Simulation summary

Crystal	Symmetry	Theory	Remark	Formation energy [eV/atom]
orthorhombic NbV3Ni8	Immm, #71	PET-OMat-S (machine-learned potential)	-	-0.20
tetragonal Ba2CaRuO6	I4/m, #87	DFT-LDA	not the ground state; doubtful: it includes the strain energy of another functional's geometry	-2.55
cubic Ir7Rh	Fm-3m, #225	DFT-LDA	doubtful: it includes the strain energy of another functional's geometry	0.01
monoclinic Y2Cu3In	Cm, #8	MACE-MPA-0 (machine-learned potential)	-	-0.29